Simulation summary

At the rigid-ion Morse (force field) level, orthorhombic Mg₃Zn₄O₇ (space group Imm2) (under +2.25% shear between [010] and [100]) shows an energy relative to the unstrained cell of 0.249 meV/atom and a shear stress of 0.300 GPa.
According to Tersoff (force field), an ultrathin sheet of BN (+1.2% uniaxial strain along the shortest lattice vector) has an energy relative to the unstrained cell of 3.013 meV/atom and a uniaxial stress, positive in tension of 2.974 N/m.
According to SevenNet-0 (machine-learned potential), InGa2PBi2 (space group I-4m2) (+2% uniaxial strain along [100]) has an energy relative to the unstrained cell of 0.485 meV/atom and a uniaxial stress, positive in tension of 0.257 GPa.
According to WC, an ultrathin sheet of TiSnS₄ (+2.4% in-plane biaxial strain) has an energy relative to the unstrained cell of 9.332 meV/atom and a mean in-plane stress, positive in tension of 1.832 N/m.
At the PET-OMat-S (machine-learned potential) level, tetragonal Pb₂ZrSnO₆ (space group P4mm) (biaxially strained by -2.25% in the (100) plane, cell otherwise fixed) shows an energy relative to the unstrained cell of 14.96 meV/atom and a mean in-plane stress, positive in tension of -7.832 GPa.
According to DFT (PBE), tetragonal Hf₂Zr₄Ni₃Pt₃Ge₆ (space group P4̄m2) (under +1.5% shear between [100] and [001]) (remark: doubtful: it includes the strain energy of another functional's geometry) has an energy relative to the unstrained cell of 1.090 meV/atom.
At the DFT (PBEsol) level, trigonal CdZn₅SeTe₅ (space group P3m1) (biaxially strained by +2.4% in the (112̄0) plane, cell otherwise fixed) shows an energy relative to the unstrained cell of 11.16 meV/atom and a mean in-plane stress, positive in tension of 2.534 GPa.
At the SevenNet-0 (machine-learned potential) level, monoclinic ordered W₀.₁₂₅Mo₀.₈₇₅N (space group Cm) ((010) biaxial strain, ε = +1.5%) shows an energy relative to the unstrained cell of 8.429 meV/atom and a mean in-plane stress, positive in tension of 8.704 GPa.
According to DFT (PBEsol), Nb2WMo2 (space group R-3m) (-3% biaxial strain in the (0001) plane) (remark: doubtful) has an energy relative to the unstrained cell of 31.55 meV/atom.
At the MACE-MPA-0 (machine-learned potential) level, L12 FeNi3 (space group Pm-3m) (+1% uniaxial strain along [111]) shows an energy relative to the unstrained cell of 1.118 meV/atom and a uniaxial stress, positive in tension of 3.199 GPa.
At the CHGNet 0.3.0 (machine-learned potential) level, orthorhombic FeB (space group Pnma) (under uniaxial strain of -1.5% in the [100] direction) shows an energy relative to the unstrained cell of 0.742 meV/atom and a uniaxial stress, positive in tension of -1.677 GPa.
At the vdW-DF-cx level, InOBr (space group Pmmn) (+3% uniaxial strain along [010]) shows an energy relative to the unstrained cell of 4.767 meV/atom and a uniaxial stress, positive in tension of 2.290 GPa.
According to PET-OMat-S (machine-learned potential), monoclinic FeCd₁₃ (space group C2/m) (under uniaxial strain of +3% in the [010] direction) has an energy relative to the unstrained cell of 1.262 meV/atom and a uniaxial stress, positive in tension of 0.638 GPa.
At the GFN1-xTB (tight binding) level, ε-CoSi (biaxially strained by +1.5% in the (111) plane, cell otherwise fixed) shows an energy relative to the unstrained cell of 6.642 meV/atom and a mean in-plane stress, positive in tension of 5.902 GPa.
According to rigid-ion Morse (force field), orthorhombic ordered Ge₀.₅Sn₀.₂₅Si₀.₂₅O₂ (space group Immm) (biaxially strained by -2.4% in the (010) plane, cell otherwise fixed) has an energy relative to the unstrained cell of 24.60 meV/atom and a mean in-plane stress, positive in tension of -17.77 GPa.
At the DFT (PBE) level, HfZr3O8 (space group I-42m) (+2.25% biaxial strain in the (001) plane) shows an energy relative to the unstrained cell of 18.25 meV/atom and a mean in-plane stress, positive in tension of 11.15 GPa.